Computed values

compound & theory & thermodynamically stable charge state with the Fermi level at mid-gap [e] \\
\hline
Ag_W in free-standing monolayer 2H-WSe2 & rev-vdW-DF2 & 0.00 \\